First-principles data

FeMn4Ni4Pt (P4mm) by PET-OMat-S (machine-learned potential) (remark: doubtful: it relaxed to a cell whose proportions differ from the given one's by over 8%) => elastic constant C44 103.8 GPa, Poisson's ratio (Hill average) 0.384, longitudinal speed of sound in a polycrystal 4.683 km/s, transverse speed of sound in a polycrystal 2.029 km/s, elastic Debye temperature 292.7 K
4Hb-S2Ta, substitutional I impurity at the S site (I(S)) (site 1 of 2), 1 out of 24 by rVV10 => density of states within about 0.4 eV of the Fermi level 0.566 states/eV per atom
RhPt2CuAl8 (P422), Pd substituting for Pt (next to 8 Al and 2 Cu), 1 in 4 by BEEF-vdW (remark: doubtful: it includes the strain energy of another functional's geometry) => substitution energy 0.56 eV
Ru4PdSi5 (P4/mmm), (110) surface, 6.2 Å film by r2SCAN meta-GGA => surface energy 1.44 J/m²
NbRb3SeTe3 (R3m), neutral vacant Nb site (Vac(Nb)), 32-atom supercell by DFT (PBEsol) => net spin moment of the cell 1 μB, largest spin moment on one atom 0.110 μB
(1 0 0) O4PtTi surface (I41md), 9.7 Å thick layer by HSE12+SOC (remark: doubtful: the k-points may have missed a band edge, or a crossing of bands) => ionization potential 7.45 eV
KTe3O6F (R-3), Rb substituting for K, 1 in 4 by r2SCAN meta-GGA => substitution energy 0.02 eV
La2Ni2GeSi (P-6m2), Pt substituting for Ni (next to 3 Ge), 1 in 8 by r2SCAN meta-GGA => substitution energy -1.24 eV
BrCs2I5U (I4mm) by r2SCAN meta-GGA => largest spin moment on one atom 2.129 μB, energy of mixing from Cs2UBr6 and Cs2UI6 in the Fm-3m structure -18.10 meV/atom
Rb2LiCdF6 (Fm-3m) by DFT (PBEsol) => volume 14.8 Å³ per atom
(0 1 0) cotunnite-type F2Mn surface (Pnma), 10.5 Å thick layer by PBEsol+DMFT (remark: not the ground state) => largest lasting moment of a d shell in the paramagnet 4.924 μB, largest instantaneous moment of a d shell 4.932 μB
Cr2Ir (Fd-3m), neutral vacant Cr site (Vac(Cr)), 24-atom supercell by r²SCAN-L => density of states within about 0.4 eV of the Fermi level 0.855 states/eV per atom
K2PtC6N6 (P-31m), Al substituting for C, 1 in 18 by TASK => net spin moment of the cell 1 μB, largest spin moment on one atom 0.710 μB
Pb2S3Sn, (100)-oriented slab, t_film ≈ 8 Å, surface ∥ parent {110}_cubic, outermost Pb → Zn by r²SCAN+rVV10 => electron affinity 4.22 eV
HMg2N (Fd-3m) by SCAN+rVV10 => mean electron effective mass 0.41 electron masses
GaInN3Sc (P3m1), substitutional Zr impurity at the Sc site (Zr(Sc)) (site 2 of 2), 1 out of 6 by r²SCAN+D3(BJ) (remark: doubtful) => net spin moment of the cell 0.200 μB, largest spin moment on one atom 0.014 μB
orthorhombic P2W by DFT-LDA => density of states within about 0.4 eV of the Fermi level 0.191 states/eV per atom
AlHfZr (P63/mmc) by rev-vdW-DF2 => bulk modulus 109 GPa
(0 1 0) La3Mn2N5 surface (Immm), 7.5 Å thick layer by DFT (PBEsol) (remark: not the ground state) => work function 2.98 eV
ordered Sn0.5Ge0.5Se0.5Te0.5 (R3m) by r2SCAN meta-GGA => mean electron effective mass 0.24 electron masses
HfTi3Pd4In2Sb2 (C2) by r2SCAN meta-GGA => volume 20.0 Å³ per atom
V12CoPd3 (Fm-3) by r2SCAN meta-GGA => formation energy -0.15 eV per atom
(1 1 0) Sr3YZn4 surface (P4/mmm), 10.6 Å thick layer by vdW-DF-C09 => density of states within about 0.2 eV of the Fermi level 0.800 states/eV per atom
AlGaHf (P4/nmm) by HSE06 hybrid DFT => density of states within about 0.4 eV of the Fermi level 0.346 states/eV per atom
Se5SrY4 (C2/m) by PET-OMat-S (machine-learned potential) => bulk modulus 64 GPa
LaPbO2Cl (P21/m), (001) surface, 15.8 Å film by SCAN (remark: doubtful: it includes the strain energy of another functional's geometry) => surface energy 0.46 J/m²
(1 1 0) MnV4W3 surface (P4/mmm), 8.5 Å thick layer by DFT-LDA => work function 4.59 eV
Hf5Ge3 (P63/mcm), Ru substituting for Hf (15-fold site), 1 in 20 by r²SCAN+SOC => density of states within about 0.4 eV of the Fermi level 0.516 states/eV per atom
(1 0 0) CoNi5Rh4 surface (C2/m), 19.1 Å thick layer by r²SCAN+rVV10 (remark: doubtful: it includes the strain energy of another functional's geometry) => surface energy 2.70 J/m²
Ge5Se5SnTe (P3m1), neutral vacant Te site (Vac(Te)), 48-atom cell, chemical potentials of the pure elements by r2SCAN meta-GGA (remark: doubtful: it includes the strain energy of another functional's geometry) => formation energy 1.88 eV
ordered BeHg0.5Zn0.5Te1.25Se0.75 (Cm) by DFT (PBEsol) => formation energy -0.33 eV per atom
(0 0 1) BHf surface (Cmcm), 8.0 Å thick layer by optB86b-vdW => work function 3.56 eV